{"compound": "first intermediate in Si–Ge bond rupture by aqueous HF2⁻ attack on a Si(OH)2F–GeH3 cluster representing SiGe", "system": "3 further explicit waters, etchant at 1 mol/L, associative path; at this point: adduct", "method": "B3LYP-D4/C-PCM", "distance between the central Si and the leaving Ge [Å]": 2.400}
{"compound": "cubic carbon", "space_group": "Fd-3m", "system": "native C interstitial, net spin 1 μB at charge -1 and 0 μB at charge -2, in a metastable form at charge -2", "method": "HISS", "remark": "one charge would lose its carrier to a band; this method missed its lab check", "(−/2−) defect level above the top of the valence band [eV]": 6.06, "(−/2−) defect level below the bottom of the conduction band [eV]": -0.04}
{"compound": "uncoated AlN(10-10) substrate", "system": "ordered monolayer of the sulfonic acid C18H38O3S (R-SO3H → RSO3* + H*, R = octadecyl, H* on a surface anion), 3.24 molecules per nm², 1 per cell", "method": "optB88-vdW on rev-vdW-DF2 geometries", "remark": "not checked against measurements", "per-molecule reaction energy ΔEr (from the uncoated surface and gaseous reactant, ΔEr < 0 favorable) [eV]": -7.07}
{"compound": "amorphous In-Ga-Zn-O (In:Ga:Zn = 1:3:2)", "system": "O atom (neighbours Ga at 1.85 Å (which has 4 O), Zn at 1.93 Å (4 O), In at 2.12 Å (4 O); 2.63 Å from the defect) at an O vacancy (charge +2; the missing O was bonded to 2 Ga; nearest metals Ga at 1.6 Å, Ga at 2.7 Å, Zn at 2.8 Å, Ga at 3.1 Å and In at 3.5 Å)", "method": "r²SCAN with half a core hole", "remark": "such values missed their lab check; a learned potential made the glass; includes a lasting rearrangement of the glass", "E_onset(with defect) − E_onset(without defect) for the same atom's O K-edge absorption [eV]": -0.16, "shift in the center of gravity of the O K-edge absorption relative to the same atom without the defect [eV]": -0.20}
{"compound": "baddeleyite (zirconia)", "system": "In-for-Zr substitution, charge 0, spin 1/2, about C1 symmetry", "method": "PBEsol on HSE06 geometries", "remark": "a lower, rearranged state exists", "total indium spin population [electrons]": 0.00, "total oxygen spin population [electrons]": 1.03, "total zirconium spin population [electrons]": -0.03}
{"compound": "thermal ALD of Rh on Rh(211) from RhCp(CO)2, then O3", "system": "doses: 10 Pa for 2 s then 100 Pa for 10 s, with 5 s purges", "method": "a mean-field microkinetic model on rev-vdW-DF2 (worse than guessing on published processes)", "remark": "this model missed its lab check; every site acts as a step edge in the model; the precursor already loosens a ligand as it lands; the model has no sink for the precursor's carbon, so any that stays limits growth; crowding rests on a rough rule; saturation is unsure, as dense layers rebuild the surface; no growth of Rh, with solid RhO2 favoured; that may be false, as this functional puts deposition too far uphill", "net number of Rh atoms deposited per unit area per cycle at 100 °C [atoms/nm²]": 0.00}
{"compound": "galena (lead sulfide)", "space_group": "Fm-3m", "system": "Gd-for-Pb substitution", "method": "DD-RSH-CAM", "remark": "a further charge may be stable; this method missed its lab check", "most positive stable charge state [e]": 1, "minimum stable charge state [e]": 0.00}
{"compound": "transition state for gas-phase oxidative addition of CH3CH2I to IrCl3 to give Ir(C2H5)Cl3I", "system": "singlet path", "method": "ωB97X-D3(BJ)", "distance between the C and I atoms of the bond being broken [Å]": 2.73, "MBO of the breaking C–I bond": 0.29, "Ir···C separation in the nascent bond [Å]": 1.98, "Mayer bond order of the forming Ir-C bond": 0.85, "Ir···I separation in the nascent bond [Å]": 2.65, "Mayer bond order of the forming Ir-I bond": 0.73}
{"compound": "hydroxylated m-HfO2(-111) surface with terminal OH, bridging OH and H2O coverages of 2.3, 2.3 and 2.3 nm⁻²", "system": "surface O atom (bonded to H and Hf, and to Mg of the adsorbate; level with the adsorbate-free surface's top heavy atom) beside the adsorbed product of the step O-H* + MgCp2 → O-Mg(C5H5)* + CpH, coverage 0.76 per nm²", "method": "HSE06 ΔSCF on r²SCAN+rVV10 geometries", "remark": "its lab check passed, but had no case like this; the product may have lower forms", "O 1s binding energy (referenced to the vacuum level of the adsorbate-free surface, calibrated to one measured line) [eV]": 535.83, "O 1s core-level shift with respect to the substrate line [eV]": 1.11}
{"compound": "amorphous InGaZnO4 capped with amorphous HfO2", "system": "Hf on Ga's site with added H (charge +2; 2.3 Å into the amorphous InGaZnO4 from the interface; nearest its centre are O at 1.1 Å, H at 1.4 Å and Hf at 1.4 Å) in a stack", "method": "PBEsol on HSE06 geometries", "remark": "atoms' shifts narrowly missed their lab check; one small model of the interface; includes a wider rearrangement of the stack", "defect-induced initial-state O 1s core-level shift for one atom 3.6 Å from the defect center [eV]": 0.45, "defect-induced initial-state O 1s core-level shift for one atom 3.7 Å from the defect center [eV]": 0.35, "defect-induced initial-state O 1s core-level shift for one atom 3.8 Å from the defect center [eV]": 0.27, "defect-induced initial-state Hf 4f core-level shift for one atom 3.8 Å from the defect center [eV]": 0.16, "defect-induced initial-state Ga 2p core-level shift for one atom 4.4 Å from the defect center [eV]": 0.43}
{"compound": "an In dangling bond (backed by two As and one O) near the interface of HfO2 on In-terminated InAs(001)", "system": "0.2 Å into the InAs from interface 1, the upper cation-terminated (001) face of InAs against HfO2", "method": "HSE", "remark": "one site in one model; one charge is only metastable; this method failed its lab check on Si and SiC", "E_CBM(InAs) − ε(+1/0) [eV]": -0.76, "defect level (+1/0) above EV of a-HfO2 [eV]": 3.47, "conduction band minimum of amorphous HfO2 minus the (+1/0) charge transition level [eV]": 2.09, "E_CBM(InAs) − ε(+1/-1) [eV]": -0.75}
{"compound": "C on Si's site near the interface of nitrided SiO2 on the polar faces of 4H-SiC", "system": "1.1 Å into the 4H-SiC from interface 2, the C face, (000-1), of 4H-SiC against nitrided SiO2, at a site bonded to 2 C + 2 N", "method": "r²SCAN", "remark": "one site in one model; the same calculation in HSE06 missed its lab check", "effective electron correlation energy, U_eff, of the defect in charge state -2 [eV]": 1.47}